Computed values

crystal; symmetry; system; theory; surface energy [J/m2]
YHf2N3(0001) surface; P-3m1, no. 164; -; DFT (r2SCAN); 2.2
La2Co2O3S2; I4/mmm; (103) surface; DFT (r2SCAN); 0.8